Formula	Symmetry	Theory	Result
rhombohedral Ba$_{9}$Sc$_{2}$Si$_{6}$O$_{24}$	R$\bar{3}$	r2SCAN meta-GGA	m$_{e}$* 2.90 m₀
tetragonal La$_{2}$CdSi$_{2}$	P4/mbm	r2SCAN meta-GGA	CIELAB lightness 78; CIE 1976 a* coordinate -3; CIELAB b* 4; chroma in the CIE L*a*b* colour space 5